Calculated properties

LiCd2AlSe4 in I-4, Sn substituting for Al, 1 in 5 by DFT (r2SCAN) -> net spin moment of the cell 0.967 μB, largest spin moment on one atom 0.163 μB
monoclinic Hf₄RhPd₃ in Pm, monoclinic, zinc on the palladium site (Zn_Pd) (site 2 of 3), 1 in every 12 substituted by DFT-PBEsol -> substitution energy 1.17 eV
rhombohedral Ga₇AlSb₈ in R3m, rhombohedral by DFT-PBEsol -> computed gap between filled and empty levels 0.086 eV
monoclinic NaPSe₃ in C2/m, monoclinic by hybrid DFT (HSE06) -> computed band gap 2.18 eV
trigonal Mn₂Co₃Ga in P-3m1, trigonal, aluminum on the gallium site (Al_Ga), 1 in every 6 substituted by hybrid DFT (HSE06) (remark: doubtful: the cell isn't fully relaxed) -> density of states within about 0.4 eV of the Fermi level 0.476 states/eV per atom, spin polarisation near the Fermi level -43.30 %, net spin moment of the cell 75.17 μB, largest spin moment on one atom 3.889 μB
rock-salt gadolinium bismuthide by WC -> largest spin moment on one atom 6.941 μB
monoclinic Fe₃Co₃Pt₂Ni₂ in Pm, monoclinic, palladium on the platinum site (Pd_Pt) (14-fold site), 1 in every 6 substituted by DFT-PBEsol -> density of states within about 0.4 eV of the Fermi level 0.946 states/eV per atom, spin polarisation near the Fermi level -48.15 %, net spin moment of the cell 46.13 μB, largest spin moment on one atom 2.811 μB
(0001) hexagonal IrAl₃ surface in P6₃/mmc, hexagonal, film thickness 3.9 Å by DFT (r2SCAN) -> mean distance to the nearest neighbour 2.482 Å, distance between the film's outermost nuclei 2.498 Å, shortest distance between two atoms 2.465 Å